DFT results

1. reaction TiCpCl* → Ti(Cp)* + Cl* on Si/Ti-terminated C54-TiSi2(131) (axes a < b < c): rev-vdW-DF2 stretched Ti-Cl bond length in the TS geometry (bond breaking) 2.95 Å, magnitude of the imaginary vibrational wavenumber at the saddle point, slab kept rigid 53 1/cm, q$_{ads}$(TS), net Bader charge 0.24 e, ZPE(TS) − ZPE(reactant state) 0.01 eV